| crystal | functional | remark | result |
|---|---|---|---|
| melt-quenched amorphous SiON (36.7 at.% Si, 43 at.% O and 20.3 at.% N) | a learned potential | - | ρ 2.551 g/cm3; number density n 76.68 atoms/nm³; mean coordination of the cations 3.995 |
| melt-quenched amorphous silicon phosphorus aluminum oxide (P/(Si+P+Al) = 0.3, Al/(Si+P+Al) = 0.1) | r²SCAN+rVV10 | a learned potential made the glass | ρ 2.311 g/cm3; Young modulus 58.0 GPa; average cation coordination 4.03; bond length (mean) 1.610 Å; energy of formation -2.77 eV/atom |
| amorphous Fe39Co36B25 | r2SCAN | a learned potential made the glass | ρ 7.683 g/cm3; CN_avg 12.0; bond length (mean) 2.413 Å; energy of formation -0.0114 eV/atom |
| melt-quenched amorphous SiCaON (28.8 at.% Si, 9.6 at.% Ca, 50.5 at.% O and 11.1 at.% N) | r²SCAN+rVV10 | a learned potential made the glass | ρ 2.694 g/cm3; Young modulus 82.6 GPa; average cation coordination 4.50; bond length (mean) 1.914 Å; energy of formation -2.70 eV/atom |
| melt-quenched amorphous GeTe2Se | r²SCAN+rVV10 | a learned potential made the glass | ρ 5.007 g/cm3; Young modulus 17.8 GPa; CN_avg 2.56; bond length (mean) 2.576 Å; energy of formation -0.0294 eV/atom |
| melt-quenched amorphous AlCaZrSiON (27.8 at.% Al, 7.5 at.% Ca, 5.3 at.% Zr, 3.5 at.% Si, 33.5 at.% O and 22.3 at.% N) | r²SCAN+rVV10 | a learned potential made the glass | ρ 3.376 g/cm3; Young modulus 151 GPa; average cation coordination 4.65; bond length (mean) 2.003 Å; energy of formation -2.48 eV/atom |
| melt-quenched amorphous IGTO (Sn:In:Ga = 50:36:14) | r²SCAN+rVV10 | a learned potential made the glass | ρ 6.610 g/cm3; Young modulus 124 GPa; average cation coordination 5.69; bond length (mean) 2.084 Å; energy of formation -1.80 eV/atom |
| a-Co-B-Zr-Fe (24 at.% B, 20 at.% Zr and 15 at.% Fe, balance Co) | r2SCAN | a learned potential made the glass | ρ 7.478 g/cm3; CN_avg 11.7; bond length (mean) 2.537 Å; energy of formation -0.166 eV/atom |